DFT results

GAM run on K4InI5 [I4/m] finished: hole mass (harmonic mean over directions) = 0.746 m_e
DFT-PBEsol run on ordered Mg₀.₇₅Hg₀.₂₅O [P3m1] (remark: doubtful: the gap is so narrow that the bands may be inverted) finished: hole mass (harmonic mean over directions) = 0.614 m_e
PBEsol+D3 run on AuK₄HCl₂ [P2/m] (remark: doubtful) finished: hole mass (harmonic mean over directions) = 2.693 m_e
DFT-PBEsol run on CaCs₂S₂ [Ibam] finished: hole mass (harmonic mean over directions) = 1.113 m_e, shear modulus (Hill average) = 5.85 GPa, Young's modulus (Hill average) = 16.01 GPa, Poisson's ratio (Hill average) = 0.368, longitudinal speed of sound in a polycrystal = 2.883 km/s
DFT-PBEsol run on ordered Mg₀.₅Zn₀.₅S₀.₆₂₅Se₀.₃₇₅ [P3m1] finished: hole mass (harmonic mean over directions) = 0.449 m_e, shear modulus (Hill average) = 21.18 GPa, Young's modulus (Hill average) = 56.99 GPa, elastic constant C11 = 93.50 GPa, elastic constant C12 = 47.80 GPa
optB86b-vdW run on SnAlTe₃ [P-31m] finished: hole mass (harmonic mean over directions) = 0.476 m_e
MVS run on PbMgSeTe [R3m] finished: hole mass (harmonic mean over directions) = 0.327 m_e
DFT-PBEsol run on Cd₃ZnMg₂Se₃Te₃ [Cm] finished: hole mass (harmonic mean over directions) = 0.217 m_e, shear modulus (Hill average) = 15.33 GPa, Young's modulus (Hill average) = 41.22 GPa, highest zone-centre vibration of the computed cell = 238.2 cm⁻¹, energy of mixing from MgCdSeTe and ZnCdSeTe in the R3m structure = -0.266 meV/atom, Poisson's ratio (Hill average) = 0.345
rev-vdW-DF2 run on ordered Sc₀.₅In₀.₅N [Pmma] (remark: doubtful) finished: hole mass (harmonic mean over directions) = 0.759 m_e
MS-PBEl run on SnTlYI₆ [P312] (remark: doubtful) finished: hole mass (harmonic mean over directions) = 4.204 m_e
DFT-r2SCAN run on Zn₂SnRb₂Te₄ [C2/m] (remark: doubtful) finished: hole mass (harmonic mean over directions) = 0.728 m_e
DFT-r2SCAN run on SrSF [C2/m] finished: hole mass (harmonic mean over directions) = 1.807 m_e